Simulation summary

Formula; Symmetry; Theory; Result
Ni8GaB2; C2/m; r2SCAN; "Ni–B nearest-neighbor distance 2.04 Å; Ni–Ga nearest-neighbor distance 2.34 Å"
LaBi2Cu2O4S2; I4/mmm; r²SCAN+rVV10; "Bi–O nearest-neighbor distance 2.24 Å; Cu–S nearest-neighbor distance 2.34 Å; La–O nearest-neighbor distance 2.48 Å"
Pt4Cu3Ge; I4/mmm; r2SCAN; "Pt–Cu nearest-neighbor distance 2.62 Å; Pt–Ge nearest-neighbor distance 2.62 Å"
Ba2CaPt4Sn3; P-4m2; r2SCAN; "Pt–Sn nearest-neighbor distance 2.70 Å; Ca–Pt nearest-neighbor distance 2.84 Å; Ba–Pt nearest-neighbor distance 3.54 Å"
TiNi7; P-6m2; r2SCAN; "closest Ni–Ni contact distance 2.42 Å; Ti–Ni nearest-neighbor distance 2.50 Å"
BaHgF6; R-3m; r2SCAN; "Hg–F nearest-neighbor distance 2.08 Å; Ba–F nearest-neighbor distance 2.82 Å"
K2ScCrSe4; P2/m; r²SCAN+rVV10; "Cr–Se nearest-neighbor distance 2.61 Å; Sc–Se nearest-neighbor distance 2.70 Å; K–Se nearest-neighbor distance 3.17 Å"
Hf2TiAl; Pmma; r2SCAN; "closest Al–Al contact distance 2.66 Å; closest Ti–Ti contact distance 2.76 Å; Hf–Ti nearest-neighbor distance 2.91 Å; Hf–Al nearest-neighbor distance 2.93 Å"
Ca3Pt8Bi; R3m; r2SCAN; "closest Pt–Pt contact distance 2.68 Å; Pt–Bi nearest-neighbor distance 2.97 Å; Ca–Pt nearest-neighbor distance 3.08 Å"
Ra2MnCmO6; Fm-3m; r²SCAN+U; "Mn–O nearest-neighbor distance 1.96 Å; nearest-neighbour distance d(Cm–O) 2.23 Å; Ra–O nearest-neighbor distance 2.97 Å"
Li6TcO6; P-1; r2SCAN; "Tc–O nearest-neighbor distance 1.87 Å; Li–O nearest-neighbor distance 1.89 Å"
Cs4(HSeO4)(HSO4)3; P1; r2SCAN; "H–O nearest-neighbor distance 1.00 Å; S–O nearest-neighbor distance 1.45 Å; Se–O nearest-neighbor distance 1.62 Å; Cs–O nearest-neighbor distance 3.07 Å"
Sr2MgZn3Ge4; P-4m2; r2SCAN; "Zn–Ge nearest-neighbor distance 2.48 Å; Mg–Ge nearest-neighbor distance 2.67 Å; Sr–Zn nearest-neighbor distance 3.33 Å"
MgCuAs; Pnma; r2SCAN; "Cu–As nearest-neighbor distance 2.51 Å; Mg–As nearest-neighbor distance 2.66 Å"
Mn3NbO8; Cc; r²SCAN+U; "Mn–O nearest-neighbor distance 1.84 Å; Nb–O nearest-neighbor distance 1.89 Å"
RaCdF4; Cmc21; r2SCAN; "Cd–F nearest-neighbor distance 2.18 Å; Ra–F nearest-neighbor distance 2.67 Å"
RbKSiSe3; C2/m; r²SCAN+rVV10; "Si–Se nearest-neighbor distance 2.21 Å; K–Se nearest-neighbor distance 3.23 Å; Rb–Se nearest-neighbor distance 3.43 Å"
La2Sc4Sn3O2; I4/mmm; r2SCAN; "Sc–O nearest-neighbor distance 2.23 Å; La–O nearest-neighbor distance 2.72 Å; Sc–Sn nearest-neighbor distance 2.98 Å"
Ba6PtAu2O; P21/c; r2SCAN; "Ba–O nearest-neighbor distance 2.77 Å; Ba–Pt nearest-neighbor distance 3.07 Å; Ba–Au nearest-neighbor distance 3.31 Å"
Tl3GdBr6; P21/c; r²SCAN+rVV10; "Gd–Br nearest-neighbor distance 2.82 Å; Tl–Br nearest-neighbor distance 3.22 Å"
AcAg2; P6/mmm; r2SCAN; "closest Ag–Ag contact distance 2.78 Å; Ac–Ag nearest-neighbor distance 3.44 Å"
NiSnSe; P213; r2SCAN; "Ni–Se nearest-neighbor distance 2.44 Å; Ni–Sn nearest-neighbor distance 2.58 Å"
Sr3Ag2O5; Immm; r2SCAN; "Ag–O nearest-neighbor distance 2.09 Å; Sr–O nearest-neighbor distance 2.45 Å"
Ca2VPt7P3; I-4m2; r2SCAN; "Pt–P nearest-neighbor distance 2.28 Å; closest Pt–Pt contact distance 2.79 Å; V–Pt nearest-neighbor distance 2.79 Å; Ca–P nearest-neighbor distance 3.02 Å"